First-principles data

SnTaS4 [P2/m] was studied in LDA, where its volume equals 20.5 Å³ per atom. AlBNAs [P-6m2] was studied in LDA, where its volume equals 14.9 Å³ per atom. Within LDA, a sheet of MgCdCl4 [P2/c] (2 layers) is found to have a cleavage energy of 0.15 J/m². A (100)-oriented surface of cotunnite-type calcium hydride (t_film = 8.9 Å) was studied in r²SCAN+D4, where its electron affinity equals 2.05 eV. HZO [I4_1/a] was studied in PBEsol, where its calculated band gap equals 4.23 eV. Within PBEsol, a (001)-oriented surface of cadmium oxide [Fm-3m] (t_film = 7.1 Å) is found to have a surface energy of 0.68 J/m². When CdO (Fm-3m) is measured, the mean surface energy is 0.5 J/m² (rough surface enthalpy from heat of dissolution of powder, heat of solution calorimetry). Within PET-OMat-S (machine-learned potential), Cd5SSe2Te2 [Cm] is found to have a shear modulus (Hill average) of 14.97 GPa, a Young's modulus (Hill average) of 40.07 GPa, a highest zone-centre vibration of the computed cell of 245.9 cm⁻¹, a Poisson's ratio (Hill average) of 0.338, a longitudinal speed of sound in a polycrystal of 3.394 km/s and a transverse speed of sound in a polycrystal of 1.679 km/s. Within PBE, MoSnW2S8 [Pmm2] is found to have a calculated band gap of 0.00 eV. Within rev-vdW-DF2, a freestanding sheet of boron nitride [P-6m2] (5-layer stack) is found to have a hole mass (harmonic mean over directions) of 2.107 m_e. Within LDA, a (11-20)-oriented surface of CuIr [P-6m2] (t_film = 5.3 Å) is found to have a density of states within about 0.2 eV of the Fermi level of 1.043 states/eV per atom. Within PET-OMat-S (machine-learned potential), a (0001)-oriented surface of indium [R-3m] (t_film = 22.7 Å) is found to have a surface energy of 0.25 J/m². Experimentally, In (I4/mmm) has a mean surface energy of 0.63 J/m² (generally measured just below melting point). Within LDA, a sheet of Sn5S9Se [Cm] (1 layer) is found to have a hole mass (harmonic mean over directions) of 0.423 m_e.